crystal; symmetry; theory; result
tetragonal ScMg2CBi; No. 123; r2SCAN meta-GGA; "elastic stiffness constant C11 156 GPa; elastic stiffness constant C12 47.7 GPa; elastic stiffness constant C13 41.2 GPa; elastic stiffness constant C33 184 GPa; elastic stiffness constant C44 73.8 GPa; elastic stiffness constant C66 74.4 GPa"
double perovskite cesium sodium iron chloride; No. 225; r2SCAN+U+rVV10; "elastic stiffness constant C11 51.0 GPa; elastic stiffness constant C12 14.9 GPa; elastic stiffness constant C44 14.8 GPa"
trigonal BiScMoO6; No. 163; r2SCAN meta-GGA; "elastic stiffness constant C11 270 GPa; elastic stiffness constant C12 126 GPa; elastic stiffness constant C13 93.8 GPa; elastic stiffness constant C33 153 GPa; elastic stiffness constant C44 71.3 GPa; elastic stiffness constant C15 19.0 GPa"
Ag3O4; P21/c; r2SCAN meta-GGA; "elastic stiffness constant C11 74.7 GPa; elastic stiffness constant C12 72.8 GPa; elastic stiffness constant C13 65.0 GPa; elastic stiffness constant C22 164 GPa; elastic stiffness constant C23 65.8 GPa; elastic stiffness constant C33 157 GPa"
ScPdPtCu; I-4m2; r2SCAN meta-GGA; "elastic stiffness constant C11 220 GPa; elastic stiffness constant C12 126 GPa; elastic stiffness constant C13 141 GPa; elastic stiffness constant C33 212 GPa; elastic stiffness constant C44 79.7 GPa; elastic stiffness constant C66 83.1 GPa"
Pt2RhAl; Fmmm; r2SCAN meta-GGA; "elastic stiffness constant C11 311 GPa; elastic stiffness constant C12 217 GPa; elastic stiffness constant C13 176 GPa; elastic stiffness constant C22 258 GPa; elastic stiffness constant C23 223 GPa; elastic stiffness constant C33 336 GPa"
Y4PS2; C2/m; r2SCAN meta-GGA; "elastic stiffness constant C44 44.9 GPa; elastic stiffness constant C55 48.2 GPa; elastic stiffness constant C66 40.5 GPa; elastic stiffness constant C15 0.7 GPa; elastic stiffness constant C25 4.2 GPa; elastic stiffness constant C35 4.6 GPa"
tetragonal Ti5Fe3; No. 123; r2SCAN meta-GGA; "elastic stiffness constant C11 323 GPa; elastic stiffness constant C12 78.4 GPa; elastic stiffness constant C13 90.9 GPa; elastic stiffness constant C33 280 GPa; elastic stiffness constant C44 73.9 GPa; elastic stiffness constant C66 58.8 GPa"
orthorhombic MoCrIr2; No. 25; r2SCAN meta-GGA; "elastic stiffness constant C11 578 GPa; elastic stiffness constant C12 138 GPa; elastic stiffness constant C13 149 GPa; elastic stiffness constant C22 519 GPa; elastic stiffness constant C23 175 GPa; elastic stiffness constant C33 510 GPa"
trigonal YHfIrO6; No. 163; r2SCAN meta-GGA; "elastic stiffness constant C11 278 GPa; elastic stiffness constant C12 136 GPa; elastic stiffness constant C13 125 GPa; elastic stiffness constant C33 173 GPa; elastic stiffness constant C44 82.4 GPa; elastic stiffness constant C15 10.8 GPa"
monoclinic Sc6P5; No. 12; r2SCAN meta-GGA; "elastic stiffness constant C44 70.5 GPa; elastic stiffness constant C55 71.2 GPa; elastic stiffness constant C66 59.0 GPa; elastic stiffness constant C15 -15.4 GPa; elastic stiffness constant C25 15.4 GPa; elastic stiffness constant C35 0.0 GPa"
monoclinic Y3Sc2Ru2; No. 12; r2SCAN meta-GGA; "elastic stiffness constant C11 77.4 GPa; elastic stiffness constant C12 59.6 GPa; elastic stiffness constant C13 40.2 GPa; elastic stiffness constant C22 99.3 GPa; elastic stiffness constant C23 48.7 GPa; elastic stiffness constant C33 100 GPa"